DFT results

## tetragonal Ti$_{2}$CaBaN$_{4}$ [P4mm]
DFT-HSE06 results
calculated band gap: 1.88 eV

## orthorhombic BeMgK$_{2}$P$_{2}$ [Ibam]
DFT-HSE06 results
calculated band gap: 2.42 eV

## tetragonal PtRb$_{2}$Cl$_{4}$F$_{2}$ [I4/mmm]
DFT-HSE06 results
calculated band gap: 3.22 eV

## monoclinic TaCuRb$_{2}$S$_{4}$ [C2]
an optimally tuned hybrid with spin-orbit coupling results
calculated band gap: 3.92 eV

## orthorhombic ReK$_{3}$N$_{3}$ [Cmcm]
DFT-r2SCAN results
calculated band gap: 0.00 eV

## rhombohedral AcSCl [R-3m]
DFT-HSE06 results
calculated band gap: 4.35 eV

## Rb2FeF5 [P4/mmm]
r2SCAN+U results
calculated band gap: 3.42 eV

## cubic YTl$_{2}$KCl$_{6}$ [Fm-3m]
r2SCAN0 results
calculated band gap: 6.07 eV

## Cs4Sn3Br12 [R3m]
DFT-HSE06 results
calculated band gap: 1.00 eV

## monoclinic CuLa$_{2}$RbS$_{6}$ [C2/m]
DFT-HSE06 results
calculated band gap: 2.29 eV

## rhombohedral Ti$_{5}$Sc$_{2}$B$_{6}$N$_{4}$ [R-3m]
DFT-PBE results
calculated band gap: 0.00 eV

## monoclinic K$_{4}$V$_{2}$O$_{7}$ (tetrapotassium divanadate) [C2/m]
DFT-HSE06 results
calculated band gap: 5.03 eV

## tetragonal Ni$_{2}$Co$_{2}$CaB$_{4}$ [P4$_{2}$mc], non-spin-polarized
DFT-r2SCAN results
calculated band gap: 0.00 eV

## rhombohedral CaGe$_{2}$Cl$_{4}$ [R-3m]
HSEsol results
calculated band gap: 1.09 eV

## rhombohedral YLiS$_{2}$ [R-3m]
DFT-HSE06 results
calculated band gap: 2.89 eV

## KNa2Pb [Fm-3m]
DFT-r2SCAN results
calculated band gap: 0.00 eV